DFT results

At the r²SCAN level, Nb4Mn3Ge [I4/mmm] shows a formation energy of -0.10 eV per atom.
At the r2SCAN+U+rVV10 level, Cr2AuSbO4 [P3] shows a formation energy of -1.72 eV per atom.
According to r2SCAN+rVV10, CPN3 [Pnma] has a formation energy of -0.06 eV per atom.
At the r²SCAN level, InAl3N4 [Cm] shows a formation energy of -1.16 eV per atom.
According to r2SCAN+U, CrPtZnO3 [Cm] has a formation energy of -1.59 eV per atom.
According to r2SCAN+rVV10, BiRuF7 [P212121] has a formation energy of -2.28 eV per atom.
According to r²SCAN, Ta6Mo12Ga5AlB24 [P-62m] has a formation energy of -0.50 eV per atom.
According to HSE06, WTi2Al3La4Ba2O18 [P-3] has a formation energy of -3.20 eV per atom.
According to r2SCAN+rVV10, PtMoO5 [P-1] has a formation energy of -1.46 eV per atom.
At the r²SCAN level, YSi2N3 [P-31m] shows a formation energy of -1.33 eV per atom.
At the r²SCAN level, NbTa2C3 [Immm] shows a formation energy of -0.67 eV per atom.
According to PBEsol, TiCrAs [P-62m] has a formation energy of -0.66 eV per atom.